VMo2CrN4 (P3m1); HSE06; density of states N(E) averaged over approximately EF ± 0.4 eV 0.287 states/eV per atom
V3GaC2 (P63/mmc); r²SCAN; density of states N(E) averaged over approximately EF ± 0.4 eV 0.520 states/eV per atom
Cr3Mn3Te8 (R-3m); PBEsol; density of states N(E) averaged over approximately EF ± 0.4 eV 0.712 states/eV per atom; near-EF spin polarization -25.94 %; highest spin magnetic moment among all atomic sites 4.085 μB
ordered AlAs0.5Sb0.5 (Cm), Se incorporated on the Sb sublattice (site 1 of 3), 1 out of 8; PBEsol; density of states N(E) averaged over approximately EF ± 0.4 eV 0.299 states/eV per atom